Simulation summary

Calculations on an interstitial silicon atom in 1T-HfS2 with DFT-HSE06 (remark: the guest may have taken a host atom's site; this charge state isn't settled) yield a d_NN(Si–S) at q = +4 of 2.13 Å and a d_NN(Si–S) at q = +2 of 2.22 Å.

Calculations on interstitial Si in zinc-blende CdS in F-43m with DFT-HSE06 (remark: the guest may have taken a host atom's site) yield a d_NN(Si–S) at q = +4 of 2.16 Å and a d_NN(Si–S) at q = +2 of 2.20 Å.